Simulation summary

[r2SCAN shifted to the HSE06 gap] monoclinic NaCr5Se8 [No. 12]: calculated onset above band gap = 0.28 eV, onset of direct absorption at 10 per μm = 1.32 eV, direct absorption at 589 nm = 29 per μm, efficiency of an ideal solar cell 0.5 μm thick by direct absorption = 21.0 %
[r2SCAN+U shifted to the HSE06 gap] ZnMnO(PO4) [C2/c]: refractive index at long wavelengths = 1.86, electronic permittivity = 3.47, refractive index at 589 nm = 1.91, birefringence at long wavelengths = 0.166, birefringence at 589 nm = 0.206, Abbe number = 21
[r2SCAN+rVV10] triclinic C18H11F5 [No. 2]: nearest neighbours (C–H) = 1.08 Å, nearest neighbours (C–F) = 1.33 Å, nearest neighbours (C–C) = 1.36 Å
[r2SCAN+rVV10] monoclinic Mn2VSe6 [No. 12]: nearest neighbours (Mn–Se) = 2.47 Å, nearest neighbours (V–Se) = 2.51 Å